First-principles data

GGA-PBEsol predicts that PtPb4 (space group Ccce) has a density of states within about 0.4 eV of the Fermi energy of 0.432 states/eV per atom. PBE+D3(BJ) predicts that magnesium tin oxide (MgSnO₂) (space group P4mm, no. 99) has an average volume per atom of 17.1 Å3/atom. HSE predicts that sodium indium sulfide (NaInS₂) (space group R3̄m, no. 166) ((0001)-plane biaxial strain: +2.4%) has a calculated bandgap of 2.68 eV. As measured, unstrained NaInS2 (R-3m) has a band gap of 2.3 eV. SCAN gives SnSi3C2Ge2 (space group Amm2) an average volume per atom of 16.4 Å3/atom.